Computed values

surface-bound NO on the mixed Co/Si-terminated (110) plane of CoSi2, 1.21 nm² of surface per periodic cell; RPBE//rev-vdW-DF2 (remark: not checked against measurements; the surface itself rearranges; at best metastable in rev-vdW-DF2; a forced packing, past saturation); coverage-averaged adsorption energy at 13.2/nm², per adsorbate, negative when stable: -0.62 eV
adlayer of cod on Al-terminated θ-CuAl2(001), 1.46 nm² cell, cod: 1,5-cyclooctadiene; r2SCAN+rVV10//rev-vdW-DF2 (remark: not checked against measurements; a forced packing, past saturation); coverage-averaged adsorption energy at 3.4/nm², per adsorbate, negative when stable: -1.12 eV; coverage-averaged adsorption energy at 5.5/nm², per adsorbate, negative when stable: 1.81 eV
C6H6* on Mo(321), 1.67 nm² of surface per periodic cell; RPBE//rev-vdW-DF2 (remark: not checked against measurements); coverage-averaged adsorption energy at 0.6/nm², per adsorbate, negative when stable: -0.98 eV; coverage-averaged adsorption energy at 1.2/nm², per adsorbate, negative when stable: -0.95 eV; coverage-averaged adsorption energy at 1.8/nm², per adsorbate, negative when stable: -0.93 eV; coverage-averaged adsorption energy at 2.4/nm², per adsorbate, negative when stable: -0.69 eV
an adlayer of PF3 on Si-terminated PtSi(011) (axes b < a < c), 1.58 nm² cell; RPBE//rev-vdW-DF2 (remark: not checked against measurements; lies above a mixture of thinner and denser layers in rev-vdW-DF2); coverage-averaged adsorption energy at 1.3/nm², per adsorbate, negative when stable: 0.14 eV; coverage-averaged adsorption energy at 1.9/nm², per adsorbate, negative when stable: 0.17 eV; coverage-averaged adsorption energy at 2.5/nm², per adsorbate, negative when stable: 0.06 eV; coverage-averaged adsorption energy at 3.2/nm², per adsorbate, negative when stable: 0.10 eV; coverage-averaged adsorption energy at 3.8/nm², per adsorbate, negative when stable: 0.04 eV; coverage-averaged adsorption energy at 4.4/nm², per adsorbate, negative when stable: 0.15 eV
NO on Si-terminated t-WSi2(112), 1.24 nm² of surface per periodic cell; RPBE//rev-vdW-DF2 (remark: not checked against measurements; the surface itself rearranges; lies above a mixture of thinner and denser layers in rev-vdW-DF2); coverage-averaged adsorption energy at 8.0/nm², per adsorbate, negative when stable: -1.52 eV
C2H4* on Rh(111), 1.01 nm² of surface per periodic cell; RPBE//rev-vdW-DF2; coverage-averaged adsorption energy at 1.0/nm², per adsorbate, negative when stable: -0.52 eV; coverage-averaged adsorption energy at 2.0/nm², per adsorbate, negative when stable: -0.48 eV; coverage-averaged adsorption energy at 3.0/nm², per adsorbate, negative when stable: -0.44 eV; coverage-averaged adsorption energy at 4.0/nm², per adsorbate, negative when stable: -0.40 eV; coverage-averaged adsorption energy at 5.0/nm², per adsorbate, negative when stable: -0.25 eV; coverage-averaged adsorption energy at 6.0/nm², per adsorbate, negative when stable: -0.01 eV
surface-bound PF3 on the mixed Al/Co-terminated (110) plane of CoAl, 0.91 nm² of surface per periodic cell; r2SCAN+rVV10//rev-vdW-DF2 (remark: not checked against measurements; a forced packing, past saturation; the slab's lower magnetic state isn't used); coverage-averaged adsorption energy at 6.6/nm², per adsorbate, negative when stable: -1.66 eV
C6H6 on Si-terminated t-MoSi2(112), 1.24 nm² of surface per periodic cell; r2SCAN+rVV10//rev-vdW-DF2 (remark: not checked against measurements; the surface itself rearranges; at best metastable in rev-vdW-DF2; a forced packing, past saturation; lies above a mixture of thinner and denser layers in rev-vdW-DF2); coverage-averaged adsorption energy at 2.4/nm², per adsorbate, negative when stable: 0.90 eV
an adlayer of AlCl on Co(0001), 0.85 nm² cell; RPBE//rev-vdW-DF2 (remark: not checked against measurements; at best metastable in rev-vdW-DF2; a forced packing, past saturation); coverage-averaged adsorption energy at 12.9/nm², per adsorbate, negative when stable: -0.97 eV
surface-bound NO on the mixed N/Ti-terminated (100) plane of TiN, 1.07 nm² of surface per periodic cell; optB88-vdW//rev-vdW-DF2 (remark: not checked against measurements; a forced packing, past saturation); coverage-averaged adsorption energy at 17.7/nm², per adsorbate, negative when stable: -1.19 eV
surface-bound CH3 on the mixed Al/Sc-terminated (111) plane of Al3Sc, 1.16 nm² of surface per periodic cell; rev-vdW-DF2 (remark: not checked against measurements; at best metastable in rev-vdW-DF2; a forced packing, past saturation); coverage-averaged adsorption energy at 11.2/nm², per adsorbate, negative when stable: -1.59 eV
Al-terminated γ-TiAl(110) bearing a CH3 adlayer, 1.37 nm² of surface per periodic cell; RPBE//rev-vdW-DF2 (remark: not checked against measurements); coverage-averaged adsorption energy at 0.7/nm², per adsorbate, negative when stable: -1.57 eV
an adlayer of CH3 on Ir(111), 1.03 nm² cell; rev-vdW-DF2; coverage-averaged adsorption energy at 1.0/nm², per adsorbate, negative when stable: -2.22 eV; coverage-averaged adsorption energy at 3.9/nm², per adsorbate, negative when stable: -2.21 eV; coverage-averaged adsorption energy at 5.8/nm², per adsorbate, negative when stable: -2.18 eV; coverage-averaged adsorption energy at 7.8/nm², per adsorbate, negative when stable: -2.13 eV; coverage-averaged adsorption energy at 8.7/nm², per adsorbate, negative when stable: -2.03 eV; coverage-averaged adsorption energy at 9.7/nm², per adsorbate, negative when stable: -1.92 eV
surface-bound AlCl on the mixed Al/Rh-terminated (110) plane of RhAl, 1.01 nm² of surface per periodic cell; RPBE//rev-vdW-DF2 (remark: not checked against measurements); coverage-averaged adsorption energy at 7.9/nm², per adsorbate, negative when stable: -2.26 eV; coverage-averaged adsorption energy at 8.9/nm², per adsorbate, negative when stable: -2.09 eV
NH3 overlayer on NiSi(010) (mixed Ni/Si termination, b < a < c), 1.16 nm² of surface per periodic cell; optB88-vdW//rev-vdW-DF2 (remark: not checked against measurements); coverage-averaged adsorption energy at 0.9/nm², per adsorbate, negative when stable: -1.07 eV; coverage-averaged adsorption energy at 3.5/nm², per adsorbate, negative when stable: -0.89 eV; coverage-averaged adsorption energy at 5.2/nm², per adsorbate, negative when stable: -0.69 eV; coverage-averaged adsorption energy at 6.9/nm², per adsorbate, negative when stable: -0.58 eV
CO* on Ru(10-11), 0.93 nm² of surface per periodic cell; optB88-vdW//rev-vdW-DF2; coverage-averaged adsorption energy at 1.1/nm², per adsorbate, negative when stable: -2.07 eV; coverage-averaged adsorption energy at 4.3/nm², per adsorbate, negative when stable: -2.01 eV; coverage-averaged adsorption energy at 7.6/nm², per adsorbate, negative when stable: -1.99 eV; coverage-averaged adsorption energy at 9.7/nm², per adsorbate, negative when stable: -1.97 eV; coverage-averaged adsorption energy at 11.9/nm², per adsorbate, negative when stable: -1.83 eV; coverage-averaged adsorption energy at 15.1/nm², per adsorbate, negative when stable: -1.55 eV
an adlayer of CO on Ni(111), 0.85 nm² cell; optB88-vdW//rev-vdW-DF2 (remark: not checked against measurements; the surface itself rearranges; a forced packing, past saturation); coverage-averaged adsorption energy at 16.5/nm², per adsorbate, negative when stable: -1.05 eV
AlCl/Al3Ti(110) adlayer system with Al termination, 1.4 nm² of surface per periodic cell; optB88-vdW//rev-vdW-DF2 (remark: not checked against measurements; at best metastable in rev-vdW-DF2; lies above a mixture of thinner and denser layers in rev-vdW-DF2); coverage-averaged adsorption energy at 4.3/nm², per adsorbate, negative when stable: -1.90 eV
NO on CsCl-type RuSi(110) with mixed Ru/Si termination, 0.97 nm² of surface per periodic cell; r2SCAN+rVV10//rev-vdW-DF2 (remark: not checked against measurements; at best metastable in rev-vdW-DF2; lies above a mixture of thinner and denser layers in rev-vdW-DF2); coverage-averaged adsorption energy at 13.4/nm², per adsorbate, negative when stable: -0.88 eV; coverage-averaged adsorption energy at 14.4/nm², per adsorbate, negative when stable: -0.85 eV
AlF* on W(110), 1.14 nm² of surface per periodic cell; rev-vdW-DF2 (remark: not checked against measurements); coverage-averaged adsorption energy at 14.1/nm², per adsorbate, negative when stable: -2.87 eV
CO-covered Sc/Si-terminated ScSi(010) (c < a < b setting), 1.16 nm² of surface per periodic cell; optB88-vdW//rev-vdW-DF2 (remark: not checked against measurements; the surface itself rearranges); coverage-averaged adsorption energy at 10.3/nm², per adsorbate, negative when stable: -1.13 eV
overlayer of NH3 on the N-terminated (10-11) surface of ε-TaN, 1.12 nm² of surface per periodic cell; rev-vdW-DF2 (remark: not checked against measurements); coverage-averaged adsorption energy at 0.9/nm², per adsorbate, negative when stable: -1.69 eV; coverage-averaged adsorption energy at 3.6/nm², per adsorbate, negative when stable: -1.52 eV; coverage-averaged adsorption energy at 4.5/nm², per adsorbate, negative when stable: -1.27 eV; coverage-averaged adsorption energy at 5.4/nm², per adsorbate, negative when stable: -1.09 eV
adsorbed NO layer on the Si-terminated (210) surface of TiSi (lattice constants b < c < a), 0.97 nm² of surface per periodic cell; r2SCAN+rVV10//rev-vdW-DF2 (remark: not checked against measurements; at best metastable in rev-vdW-DF2; may be too high, as it was run without spin); coverage-averaged adsorption energy at 5.1/nm², per adsorbate, negative when stable: -2.96 eV; coverage-averaged adsorption energy at 6.2/nm², per adsorbate, negative when stable: -2.81 eV
AlCl* on Cu(111), 0.9 nm² of surface per periodic cell; optB88-vdW//rev-vdW-DF2 (remark: not checked against measurements; at best metastable in rev-vdW-DF2); coverage-averaged adsorption energy at 8.9/nm², per adsorbate, negative when stable: -2.25 eV